At the PBEsol level, the (100) surface of Ti2PtNi2 (P4/mbm) (10.1 Å film) shows a surface energy of 2.5 J/m².
According to GW (G0W0 from r²SCAN), a molybdenum atom occupying a silicon lattice site in Ba₃O₅Si (#140) (1 in 4) has a theoretical gap between filled and empty levels of 1.837 eV.